Compound, Space group, System, Theory, Remark, Result, expt.
VPtS4, "P2/m, monoclinic", -, DFT-LDA, -, volume per atom 16.7 Å3/atom, -
MgBi2HfO6, "R3, rhombohedral", -, DFT-LDA, -, enthalpy of formation -2.56 eV atom⁻¹, -
I, -, sheet, DFT-LDA, -, work function Φ 5.50 eV, -
ordered Cd0.8Hg0.2S, "Imm2, orthorhombic", (001)-plane biaxial strain: +2%, HSE06+D3(BJ), -, calculated VBM–CBM gap 1.66 eV, -
CdZnNb2Se7, "C2, monoclinic", -, DFT (PBE), doubtful, effective mass of electrons 0.93 m0, -
AgCuSn2, "P4mm, tetragonal", -, PBE+SOC, -, density of electronic states g(E) within roughly 0.2 eV on either side of the Fermi level 0.443 states/eV per atom; average band velocity magnitude at EF 8.722 10⁵ m/s, -
Cd3Zn2S4Se, R3m, -, DFT (PBE), -, effective mass of electrons 0.11 m0, -
Cr4ZrVC4, "C2/m, monoclinic", -, DFT (PBE), -, density of electronic states g(E) within roughly 0.2 eV on either side of the Fermi level 0.820 states/eV per atom; spin polarization around the Fermi energy 3.23 %; highest spin moment of any atom 0.863 μB, -
Ge2SiN4, "P21/m, monoclinic", (010)-plane biaxial strain: -2.4%, DFT (PBE), -, longest Ge bond length in the first coordination shell 1.852 Å; strain perpendicular to the (010) plane 1.237 %, -
ordered Cd0.5Zn0.5Se0.5Te0.5, "Pmm2, orthorhombic", (001)-plane biaxial strain: +1%, rev-vdW-DF2, -, volume per atom 29.8 Å3/atom, -
AlNbRu6, "P4/mmm, tetragonal", "+3.6% equibiaxial strain in (001), other strain components zero", LAK, -, density of electronic states g(E) within roughly 0.2 eV on either side of the Fermi level 1.392 states/eV per atom, -
rock salt NaF, -, -, PET-MAD-S 1.6 (machine-learned potential), -, enthalpy of formation -2.97 eV atom⁻¹, "formation enthalpy = -576.5 kJ/mol (rocksalt, 298 K)"
ZrNbN2, "P-6m2, hexagonal", (0001)-plane biaxial strain: +3%, DFT (PBE), -, strain perpendicular to the (0001) plane -1.592 %, -
NbTi3O8, "C222, orthorhombic", (001)-plane biaxial strain: -0.5%, DFT (PBE), -, highest spin moment of any atom 0.097 μB; elastic strain energy 0.400 meV/atom; average in-plane stress (σxx + σyy)/2 (tensile > 0) -0.944 GPa, -
SrSn2, "P4332, cubic", -, PET-MAD-S 1.6 (machine-learned potential), -, lowest optical phonon frequency at Γ (imaginary shown as negative) -37.51 1/cm, -
VWN2, "P-6m2, hexagonal", -, r2SCAN meta-GGA, -, density of electronic states g(E) within roughly 0.2 eV on either side of the Fermi level 0.475 states/eV per atom; average band velocity magnitude at EF 4.468 10⁵ m/s, -
Ge2SbAlTe5, P3m1, at 1.5 GPa, rev-vdW-DF2, -, a 4.146 Å; cell parameter along the c axis 16.62 Å; volumetric mass density 6.254 g/cm³; nearest-neighbor distance averaged over all atoms 2.889 Å; shortest Ge nearest-neighbour distance 2.893 Å; longest Ge bond length in the first coordination shell 3.011 Å, -
ordered Ga0.5Al0.5P, "P-4m2, tetragonal", 1.5 GPa, MACE-MPA-0 (machine-learned potential), -, volume per atom 20.5 Å3/atom, -
NaIrSi3, "I4mm, tetragonal", -, DFT (PBEsol), -, calculated VBM–CBM gap 0.00 eV, -
SnSi2O6, C2, at 3 GPa, DFT (PBE), -, volume per atom 13.6 Å3/atom, -
Rb3Ge3Br2ClI6, Cm, "+1.5% biaxial strain in the (001) plane, other dimensions held", DFT (PBE), -, directionally averaged hole effective mass (harmonic mean) 0.062 m0, -
YAlN2, "R-3m, rhombohedral", -, AM05, -, incompressibility 195 GPa, -
ordered In0.5Ga0.5S0.5Se0.5, -, "free-standing 2D crystal, +4.8% in-plane uniaxial strain perpendicular to the shortest lattice vector", revPBE, -, calculated Eg (direct) 1.228 eV, -
In3As2Sb, P1, +0.75% biaxial strain in the (010) plane, HSEsol, -, calculated VBM–CBM gap 0.00 eV, -
InNaSe, "P4/mmm, tetragonal", -, optB86b-vdW, doubtful, density of electronic states g(E) within roughly 0.2 eV on either side of the Fermi level 0.341 states/eV per atom, -
Mo6SbSe8, "R-3, rhombohedral", -, r2SCAN meta-GGA, doubtful: it includes the strain energy of another functional's geometry, enthalpy of formation -0.50 eV atom⁻¹, -
FePtPd2Ni4, P4mm, -, PET-OMat-S (machine-learned potential), -, Hill-averaged shear modulus GH 76.52 GPa; isotropic Young's modulus in the Voigt–Reuss–Hill (VRH) scheme 199.7 GPa; C11 239.6 GPa; C12 136.9 GPa; C13 139.2 GPa; C33 224.8 GPa, -
CaNi3Ge7, "R-3c, rhombohedral", -, DFT (PBE), -, "calculated Eg sampled on the k-grid (possibly larger than the full-zone gap, set to 0 when less than 0.1 eV) 0.00 eV", -
Ba3TaPb2O9, "P4/mmm, tetragonal", -, r2SCAN meta-GGA, -, enthalpy of formation -2.41 eV atom⁻¹, -
Ti5Ge3, "P63/mcm, hexagonal", (0001)-plane biaxial strain: +2%, DFT-LDA, -, density of electronic states g(E) within roughly 0.4 eV on either side of the Fermi level 0.735 states/eV per atom, -
PtCu3, "Pm-3m, cubic", with the lattice vectors of PtNi3, DFT (PBE), -, nearest-neighbor distance averaged over all atoms 2.584 Å; mean distance d_avg of the 12 nearest atoms from the Cu site 2.584 Å, -
ordered W0.25Mo0.75, "P2/m, monoclinic", (001)-plane biaxial strain: -0.75%, DFT (PBEsol), -, density of electronic states g(E) within roughly 0.2 eV on either side of the Fermi level 0.581 states/eV per atom; elastic strain energy 2.802 meV/atom; average in-plane stress (σxx + σyy)/2 (tensile > 0) -3.730 GPa, -